Within HSE06-D3(BJ)//r2SCAN+rVV10 with a ωB97M-V cluster correction, the etch step (*O)3Si(OH) + H2O(g) + H2O(g) → (*O)2Si(OH)2 + *OH + H2O(g) (H2O breaking the Si-O back bond, with a second H2O as the proton's relay) on α-cristobalite SiO2(101) with 4.9 NH2 per nm² (1.63 nm² cell) (remark: r2SCAN+rVV10 missed its lab check on barriers; a lower path may exist; the surface is metastable, as it has a lower form) is found to have an Ea (from the adsorbed state) of 1.84 eV, a barrier height relative to the separated reactants of 0.73 eV and a reverse activation barrier with respect to the adsorbed final state of 0.55 eV.